DFT results

LAK on r2SCAN geometries predicts that a Ga atom (bonded to 5 O at 1.84 to 2.28 Å) in amorphous InGaO_x (In/Ga = 1/5) (pristine structure from quench run 7) (remark: such values missed their lab check; a learned potential made the glass) has a C_Q (e²qQ/h) of ⁷¹Ga of -25.6 MHz. HSE06 on r2SCAN geometries predicts that a Ga atom (bonded to 4 O; 3.86 Å from the defect) at an O vacancy with two H 3.4 and 5.8 Å away (charge +2; as one H on metal and a hydroxyl; the missing O was bonded to 2 Ga and 1 Zn; the metals nearest to the vacant site are Ga at 1.7 Å, Ga at 2.0 Å, Zn at 2.2 Å, Ga at 3.3 Å and Zn at 3.4 Å) in amorphous GaZnO_x (Ga/Zn = 2/1) (remark: such values missed their lab check; a learned potential made the glass; includes a lasting rearrangement of the glass) has a C_Q (e²qQ/h) of ⁷¹Ga of 22.5 MHz. DFT-r2SCAN predicts that a Ga atom (neighbours O at 1.82, 1.83 and 1.86 Å; H at 1.63 Å; nearest metal Zn at 2.96 Å; 1.63 Å from the defect) at an O vacancy holding two H (charge 0; as two H on metals; the missing O was bonded to 1 In, 1 Ga and 1 Zn; nearest metals Ga at 1.7 Å, Zn at 2.1 Å, In at 2.2 Å, Zn at 3.4 Å and Ga at 3.5 Å) in non-crystalline In–Ga–Zn oxide with [In]:[Ga]:[Zn] = 2:1:2 (remark: such values missed their lab check; a learned potential made the glass) has a C_Q (e²qQ/h) of ⁷¹Ga of -9.8 MHz and an electric field gradient asymmetry parameter of 0.66. r2SCAN with semicore states gives a Ga atom (bonded to 5 O at 1.86 to 2.13 Å) in amorphous Ga-Zn oxide (Ga:Zn = 1:2) (defect-free, quenched sample 4) (remark: such values missed their lab check; a learned potential made the glass) a C_Q (e²qQ/h) of ⁷¹Ga of -11.3 MHz. HSE06 on r2SCAN geometries predicts that a Ga atom (bonded to 4 O; 2.83 Å from the defect) at an O vacancy (charge 0; the missing O was bonded to 1 In and 2 Ga; nearest metals Ga at 1.8 Å, In at 1.8 Å, Ga at 2.8 Å, Ga at 3.3 Å and Zn at 3.3 Å) in non-crystalline In–Ga–Zn oxide with [In]:[Ga]:[Zn] = 1:3:2 (remark: such values missed their lab check; a learned potential made the glass) has a C_Q (e²qQ/h) of ⁷¹Ga of -13.9 MHz. DFT-r2SCAN gives a Ga atom (bonded to 4 O; 3.21 Å from the defect) at an O vacancy (charge 0; the missing O was bonded to 3 In; nearest metals In at 1.9 Å, In at 2.0 Å, In at 2.6 Å, Ga at 2.7 Å and Ga at 3.2 Å) in non-crystalline In–Ga–Zn oxide with [In]:[Ga]:[Zn] = 2:1:3 (remark: such values missed their lab check; a learned potential made the glass) a C_Q (e²qQ/h) of ⁷¹Ga of -22.0 MHz and an electric field gradient asymmetry parameter of 0.75. r2SCAN with semicore states predicts that a Ga atom (bonded to 4 O at 1.81 to 1.90 Å) in amorphous In-Ga-Zn oxide (In:Ga:Zn = 1:1:2) (defect-free, quenched sample 8) (remark: such values missed their lab check; a learned potential made the glass) has a C_Q (e²qQ/h) of ⁷¹Ga of -20.8 MHz. HSE06 on r2SCAN geometries predicts that a Ga atom (bonded to 5 O; to 4 O without the defect; 2.74 Å from the defect) at an O vacancy with one H 6.0 Å away (charge -1; as H on metal; the missing O was bonded to 1 In and 2 Ga; the metals nearest to the vacant site are In at 2.0 Å, Zn at 2.3 Å, Ga at 2.5 Å, Ga at 3.0 Å and In at 3.1 Å) in non-crystalline In–Ga–Zn oxide with [In]:[Ga]:[Zn] = 2:3:1 (remark: such values missed their lab check; a learned potential made the glass; it may ionize in a larger cell; metals trap two of the electrons, and in HSE06 such forms are almost never as stable as charge +1) has a C_Q (e²qQ/h) of ⁷¹Ga of 7.6 MHz. DFT-r2SCAN gives a Ga atom (bonded to 4 O; 2.37 Å from the defect) at interstitial H (charge -1; as a hydroxyl; nearest metals Ga at 2.4 Å, Ga at 2.5 Å, In at 3.1 Å, Ga at 3.3 Å and Ga at 3.3 Å) in non-crystalline In–Ga–Zn oxide with [In]:[Ga]:[Zn] = 1:2:1 (remark: such values missed their lab check; a learned potential made the glass; metals trap two of the electrons, and in HSE06 such forms are almost never as stable as charge +1; includes a lasting rearrangement of the glass) a C_Q (e²qQ/h) of ⁷¹Ga of -8.5 MHz and an electric field gradient asymmetry parameter of 0.48. r2SCAN with semicore states predicts that a Ga atom (bonded to 6 O at 1.91 to 2.26 Å) in non-crystalline In–Ga–Zn oxide with [In]:[Ga]:[Zn] = 1:4:1 (pristine structure from quench run 4) (remark: such values missed their lab check; a learned potential made the glass) has a C_Q (e²qQ/h) of ⁷¹Ga of 17.9 MHz. LAK on r2SCAN geometries gives a Ga atom (bonded to 4 O; 3.22 Å from the defect) at an O vacancy with one H 2.4 Å away (charge -1; as H on metal; the missing O was bonded to 4 Zn; the metals nearest to the vacant site are Zn at 1.6 Å, Zn at 1.6 Å, Zn at 1.8 Å, Zn at 2.3 Å and Zn at 3.2 Å) in amorphous Ga-Zn oxide (Ga:Zn = 1:5) (remark: such values missed their lab check; a learned potential made the glass; the structure isn't a minimum in HSE06; it may ionize in a larger cell; metals trap two of the electrons, and in HSE06 such forms are almost never as stable as charge +1) a C_Q (e²qQ/h) of ⁷¹Ga of -14.6 MHz. HSE06 on r2SCAN geometries predicts that a Ga atom (neighbours O at 1.82, 1.88 and 1.92 Å; H at 1.54 Å; nearest metal Ga at 3.15 Å; 1.54 Å from the defect) at an O vacancy holding one H (charge -1; as H on metal; the missing O was bonded to 3 Ga; nearest metals Ga at 1.7 Å, Ga at 1.9 Å, Ga at 2.1 Å, Ga at 3.1 Å and Ga at 3.3 Å) in a-Ga2O3 (remark: such values missed their lab check; a learned potential made the glass; metals trap two of the electrons; includes a lasting rearrangement of the glass) has a C_Q (e²qQ/h) of ⁷¹Ga of -26.8 MHz and an electric field gradient asymmetry parameter of 0.59. HSE06 on r2SCAN geometries gives a Ga atom (bonded to 4 O; 3.63 Å from the defect) at an O vacancy holding two H (charge 0; as two H on metals; the missing O was bonded to 2 Ga and 1 Zn; nearest metals Ga at 1.7 Å, Ga at 2.9 Å, Ga at 3.1 Å, Zn at 3.6 Å and Ga at 3.7 Å) in amorphous Ga-Zn oxide (Ga:Zn = 1:1) (remark: such values missed their lab check; a learned potential made the glass; includes a lasting rearrangement of the glass) a C_Q (e²qQ/h) of ⁷¹Ga of 9.1 MHz. HSE06 on r2SCAN geometries predicts that a Ga atom (bonded to 4 O; 3.04 Å from the defect) at an O vacancy holding two H (charge +2; as one H on metal and a hydroxyl; the missing O was bonded to 1 In and 2 Ga; nearest metals Ga at 1.9 Å, In at 2.2 Å, Ga at 2.5 Å, Ga at 2.8 Å and Ga at 3.6 Å) in amorphous In-Ga oxide (In:Ga = 1:2) (remark: such values missed their lab check; a learned potential made the glass) has a C_Q (e²qQ/h) of ⁷¹Ga of -16.8 MHz. LAK on r2SCAN geometries gives a Ga atom (with a share of the trapped electrons; neighbours O at 1.82, 1.99, 2.01 and 2.09 Å; nearest metal Ga at 2.40 Å; 2.59 Å from the defect) at interstitial H (charge -1; as a hydroxyl; nearest metals Ga at 2.6 Å, In at 2.6 Å, In at 2.6 Å, Ga at 3.1 Å and In at 3.2 Å) in amorphous InGaO_x (In/Ga = 1/1) (remark: such values missed their lab check; a learned potential made the glass; it may ionize in a larger cell; metals trap two of the electrons, and in HSE06 such forms are almost never as stable as charge +1; includes a lasting rearrangement of the glass) a C_Q (e²qQ/h) of ⁷¹Ga of -24.5 MHz and an electric field gradient asymmetry parameter of 0.32. HSE06 on r2SCAN geometries predicts that a Ga atom (neighbours O at 1.83, 1.84 and 1.86 Å; H at 1.61 Å; nearest metal Ga at 3.06 Å; 1.61 Å from the defect) at an O vacancy holding two H (charge +2; as one H on metal and a hydroxyl; the missing O was bonded to 2 In and 2 Ga; nearest metals Ga at 1.8 Å, Ga at 1.9 Å, In at 2.7 Å, In at 3.2 Å and Ga at 3.5 Å) in amorphous InGaO_x (In/Ga = 2/1) (remark: such values missed their lab check; a learned potential made the glass; includes a lasting rearrangement of the glass) has a C_Q (e²qQ/h) of ⁷¹Ga of 13.7 MHz and an electric field gradient asymmetry parameter of 0.49.